Simulation summary

Q: What does DFT-r2SCAN give for InMgCa (I4/mmm, #139)?
A: The magnitude of the Mg quadrupole coupling constant is 4.30 MHz, the Mg NQR frequency ν_NQR (highest line) is 1.24 MHz, the V_zz(In) is 5.86 ×10²¹ V/m², the indium electric field gradient (EFG) asymmetry parameter is 0.00, the magnitude of the In quadrupole coupling constant is 109 MHz and the In NQR frequency ν_NQR (highest line) is 18.2 MHz.

Task: estimate the DFT-r2SCAN result for Ca6As2NS (P21/c, #14).
Answer: magnitude of the N quadrupole coupling constant 0.718 MHz, N NQR frequency ν_NQR (highest line) 0.681 MHz, V_zz(S) -2.58 ×10²¹ V/m², sulfur electric field gradient (EFG) asymmetry parameter 0.91, magnitude of the S quadrupole coupling constant 4.33 MHz and S NQR frequency ν_NQR (highest line) 2.44 MHz

Task: estimate the DFT-r2SCAN result for Ru5VSc2B2 (P4/mbm, #127).
Answer: magnitude of the V quadrupole coupling constant 2.18 MHz, V NQR frequency ν_NQR (highest line) 0.468 MHz, V_zz(B) 0.05 ×10²¹ V/m², boron electric field gradient (EFG) asymmetry parameter 0.56, magnitude of the B quadrupole coupling constant 0.051 MHz and B NQR frequency ν_NQR (highest line) 0.027 MHz

Q: What does r2SCAN+rVV10 give for PaBa2KS5 (Immm, #71)?
A: The magnitude of the Ba quadrupole coupling constant is 40.3 MHz, the Ba NQR frequency ν_NQR (highest line) is 20.8 MHz, the V_zz(Pa) is -14.8 ×10²¹ V/m² and the protactinium electric field gradient (EFG) asymmetry parameter is 0.40.

Q: What does DFT-r2SCAN give for AlLaSrO4 (I4mm, #107)?
A: The magnitude of the La quadrupole coupling constant is 50.0 MHz, the La NQR frequency ν_NQR (highest line) is 10.7 MHz, the V_zz(Al) is 1.30 ×10²¹ V/m², the aluminum electric field gradient (EFG) asymmetry parameter is 0.00, the magnitude of the Al quadrupole coupling constant is 4.62 MHz and the Al NQR frequency ν_NQR (highest line) is 1.39 MHz.

Q: What does DFT-r2SCAN give for WMoBeB (Amm2)?
A: The magnitude of the B quadrupole coupling constant is 0.087 MHz and the B NQR frequency ν_NQR (highest line) is 0.046 MHz.

Q: What does DFT-r2SCAN give for CrKTeO6 (P312, #149)?
A: The magnitude of the Cr quadrupole coupling constant is 42.1 MHz, the Cr NQR frequency ν_NQR (highest line) is 21.0 MHz, the V_zz(Te) is 2.22 ×10²¹ V/m², the tellurium electric field gradient (EFG) asymmetry parameter is 0.09, the V_zz(O) is 7.91 ×10²¹ V/m² and the oxygen electric field gradient (EFG) asymmetry parameter is 0.59.

Q: What does DFT-r2SCAN give for Pd8NbTa2 (C2/m, #12)?
A: The magnitude of the Nb quadrupole coupling constant is 22.9 MHz and the Nb NQR frequency ν_NQR (highest line) is 3.77 MHz.

Q: What does DFT-r2SCAN give for HfTi3In3 (P63/m)?
A: The magnitude of the Ti quadrupole coupling constant is 16.5 MHz, the Ti NQR frequency ν_NQR (highest line) is 3.39 MHz, the V_zz(In) is 4.73 ×10²¹ V/m², the indium electric field gradient (EFG) asymmetry parameter is 0.23, the magnitude of the In quadrupole coupling constant is 88.3 MHz and the In NQR frequency ν_NQR (highest line) is 14.7 MHz.

Q: What does r2SCAN+U give for Ni2ZnO4 (I41/amd, #141)?
A: The magnitude of the Ni quadrupole coupling constant is 18.6 MHz, the Ni NQR frequency ν_NQR (highest line) is 9.44 MHz, the V_zz(O) is -4.79 ×10²¹ V/m², the oxygen electric field gradient (EFG) asymmetry parameter is 0.12, the magnitude of the O quadrupole coupling constant is 2.96 MHz and the O NQR frequency ν_NQR (highest line) is 0.886 MHz.

Task: estimate the r2SCAN+rVV10 result for MgSrRbI5 (C2/c, #15).
Answer: magnitude of the Sr quadrupole coupling constant 34.9 MHz, Sr NQR frequency ν_NQR (highest line) 5.80 MHz, V_zz(Mg) -0.41 ×10²¹ V/m², magnesium electric field gradient (EFG) asymmetry parameter 0.51, magnitude of the Mg quadrupole coupling constant 1.97 MHz and Mg NQR frequency ν_NQR (highest line) 0.564 MHz

Q: What does DFT-r2SCAN give for Y3Mg2Pt3In (Amm2)?
A: The magnitude of the In quadrupole coupling constant is 63.5 MHz and the In NQR frequency ν_NQR (highest line) is 10.5 MHz.

Task: estimate the r2SCAN+rVV10 result for AuKBrCl2 (C2/m, #12).
Answer: magnitude of the Br quadrupole coupling constant 274 MHz, Br NQR frequency ν_NQR (highest line) 137 MHz, V_zz(Cl) 26.3 ×10²¹ V/m², chlorine electric field gradient (EFG) asymmetry parameter 0.08, magnitude of the Cl quadrupole coupling constant 52.0 MHz and Cl NQR frequency ν_NQR (highest line) 26.0 MHz

Q: What does r2SCAN+rVV10 give for GaLa2CaN (P4/mmm, #123)?
A: The magnitude of the La quadrupole coupling constant is 131 MHz, the La NQR frequency ν_NQR (highest line) is 27.9 MHz, the V_zz(Ga) is 0.60 ×10²¹ V/m², the gallium electric field gradient (EFG) asymmetry parameter is 0.00, the magnitude of the Ga quadrupole coupling constant is 2.47 MHz and the Ga NQR frequency ν_NQR (highest line) is 1.24 MHz.

Task: estimate the DFT-r2SCAN result for PdGeSb (P21/c, #14).
Answer: magnitude of the Ge quadrupole coupling constant 58.3 MHz, Ge NQR frequency ν_NQR (highest line) 9.19 MHz, V_zz(Sb) 7.61 ×10²¹ V/m², antimony electric field gradient (EFG) asymmetry parameter 0.13, magnitude of the Sb quadrupole coupling constant 99.9 MHz and Sb NQR frequency ν_NQR (highest line) 29.9 MHz

Q: What does DFT-r2SCAN give for AgSrLiGeS4 (I-4, #82)?
A: The magnitude of the Ge quadrupole coupling constant is 5.02 MHz, the Ge NQR frequency ν_NQR (highest line) is 0.836 MHz, the V_zz(S) is 13.2 ×10²¹ V/m², the sulfur electric field gradient (EFG) asymmetry parameter is 0.21, the magnitude of the S quadrupole coupling constant is 22.1 MHz and the S NQR frequency ν_NQR (highest line) is 11.1 MHz.